C$_{13}$H$_{14}$O$_{6}$ (P$\bar{1}$, triclinic) by r2SCAN+rVV10 shifted to the HSE06 gap -> n(589 nm) at 46° from the a axis 1.49, refractive index for 589 nm light polarised at an angle of 41° to the b-axis 1.85, n(589 nm) at 44° from the a axis 1.85
Sn$_{4}$OF$_{6}$ (P2$_{1}$2$_{1}$2$_{1}$, orthorhombic) by r2SCAN shifted to the HSE06 gap -> refractive index for 589 nm light polarised parallel to the a-axis 1.93, refractive index at 589 nm for light polarized along b 1.90, index of refraction for c-polarized light (589 nm) 1.92
RbHgSbCl6 (P312) by r2SCAN+rVV10 shifted to the HSE06 gap -> RI at 589 nm (polarization ⊥ c) 1.97, index of refraction for c-polarized light (589 nm) 1.93
Na-ordered γ-Co$_{2}$NaO$_{4}$ by r2SCAN+U shifted to the HSE06 gap -> refractive index for 589 nm light polarised parallel to the a-axis 2.75, refractive index at 589 nm for light polarized along b 2.20, index of refraction for c-polarized light (589 nm) 2.89
C$_{10}$H$_{18}$O$_{4}$ (P$\bar{1}$, triclinic) by r2SCAN+rVV10 shifted to the HSE06 gap -> n(589 nm) at 39° from the a axis 1.51, refractive index for 589 nm light polarised at an angle of 22° to the b-axis 1.58, refractive index (589 nm, 30° from c) 1.62
SrCdMnF6 (P42nm) by r2SCAN+U shifted to the HSE06 gap -> RI at 589 nm (polarization ⊥ c) 1.48, index of refraction for c-polarized light (589 nm) 1.50
VAlIn$_{2}$O$_{6}$ (R3, rhombohedral) by r2SCAN+U shifted to the HSE06 gap -> RI at 589 nm (polarization ⊥ c) 2.08, index of refraction for c-polarized light (589 nm) 2.00
Ta$_{2}$GdK$_{2}$RbO$_{8}$ (P$\bar{3}$m1, trigonal) by r2SCAN shifted to the HSE06 gap -> RI at 589 nm (polarization ⊥ c) 1.76, index of refraction for c-polarized light (589 nm) 1.82
platinum scandium chloride PtSc₇Cl₁₂ (R3̄, no. 148) by r2SCAN shifted to the HSE06 gap -> RI at 589 nm (polarization ⊥ c) 2.85, index of refraction for c-polarized light (589 nm) 1.63
C12H11BrN2O (P-1) by r2SCAN+rVV10 shifted to the HSE06 gap -> refractive index for 589 nm light polarised at an angle of 45° to the b-axis 1.69, n(589 nm) at 35° from the a axis 1.84, refractive index (589 nm, 41° from c) 1.98
CuZnS$_{2}$O$_{8}$ (C2/m, monoclinic) by r2SCAN shifted to the HSE06 gap -> refractive index for 589 nm light polarised at an angle of 11° to the b-axis 1.71, refractive index (589 nm, 26° from c) 1.72, n(589 nm) at 26° from the a axis 1.78
InBiPbCl$_{6}$ (P$\bar{3}$1c, trigonal) by r2SCAN+rVV10 shifted to the HSE06 gap -> RI at 589 nm (polarization ⊥ c) 2.16, index of refraction for c-polarized light (589 nm) 2.14
Ca$_{2}$GeB$_{2}$O$_{7}$ (P$\bar{4}$2$_{1}$m, tetragonal) by r2SCAN shifted to the HSE06 gap -> RI at 589 nm (polarization ⊥ c) 1.75, index of refraction for c-polarized light (589 nm) 1.74
Cd$_{5}$V$_{3}$O$_{25}$P$_{6}$ (C2/c, monoclinic) by r2SCAN+U shifted to the HSE06 gap -> refractive index (589 nm, 4° from c) 1.77, refractive index at 589 nm nearly normal to the bc plane 1.79, refractive index at 589 nm for light polarized along b 1.81
Na$_{2}$DyMoO$_{8}$P (Ibca, orthorhombic) by r2SCAN shifted to the HSE06 gap -> refractive index for 589 nm light polarised parallel to the a-axis 1.74, refractive index at 589 nm for light polarized along b 1.79, index of refraction for c-polarized light (589 nm) 1.76
BiCaBaI (R$\bar{3}$m, rhombohedral) by r2SCAN shifted to the HSE06 gap + SOC -> RI at 589 nm (polarization ⊥ c) 3.17, index of refraction for c-polarized light (589 nm) 2.84